Computed values

1. Co2Ti3 (P4/mmm, No. 123): PET-OMat-S (machine-learned potential) shear modulus (Hill average) 55.32 GPa, Young's modulus (Hill average) 146.9 GPa, elastic constant C11 211.3 GPa, elastic constant C12 110.2 GPa, elastic constant C13 109.5 GPa, elastic constant C33 197.7 GPa
2. Cu2NiCo (P-6m2, No. 187): DFT (PBEsol) energy of formation 0.1 eV/atom
3. ZnBe3O4(100) (I-42m, No. 121), 6.0 Å thick film: DFT (PBEsol) surface energy 3.1 J/m2
4. Ga4Co3 (R-3m, No. 166), cobalt-site ruthenium (11-fold site), substituted fraction x = 1/12: hybrid DFT (HSE06) density of states within about 0.4 eV of the Fermi level 0.424 states/eV per atom
5. GaRb4I5 (I4, No. 79): SG4 (remark: doubtful: it includes the strain energy of another functional's geometry) energy of formation -1.3 eV/atom
6. AlMoSb(100) (I4mm, No. 107), 8.6 Å thick film: HSEsol density of states within about 0.2 eV of the Fermi level 0.396 states/eV per atom
7. Ni2MgO4 (Cmcm, No. 63): hybrid DFT (HSE06) largest spin moment on one atom 0.980 μB
8. 1T-hafnium diselenide, sheet, 2-layer stack: rev-vdW-DF2 mean electron mass 0.33 m_e
9. CoB2SnO6 (R-3): DFT (LDA) largest spin moment on one atom 2.659 μB
10. GaNi2Zr, (110) film, thickness t ≈ 8 Å: DFT (r2SCAN) density of states within about 0.2 eV of the Fermi level 0.551 states/eV per atom
11. Sr3ZnPtO6 (R-3c), B substituting for Zn, 1 in 4: DFT (r2SCAN) substitution energy 1.1 eV
12. Rh2FeGe(100) (I4/mmm, No. 139), 7.9 Å thick film: hybrid DFT (HSE06) density of states within about 0.2 eV of the Fermi level 0.343 states/eV per atom, spin polarisation near the Fermi level -2.33 %, largest spin moment on one atom 3.644 μB
13. MoTa7(11-20) (R-3m, No. 166), 6.9 Å thick film: DFT (PBEsol) work function 4.8 eV
14. ζ′-SnAu5, tin-site lead, substituted fraction x = 1/4: HSE12s density of states within about 0.4 eV of the Fermi level 0.221 states/eV per atom
15. ferberite (iron tungstate) (P2/c, No. 13), (001) slab, 4.9 Å thick film: hybrid DFT (HSE06) net moment 0.7 μB/atom
16. PbCoRuO6(11-20) (P312, No. 149), 5.0 Å thick film: DFT (r2SCAN) net moment 0.3 μB/atom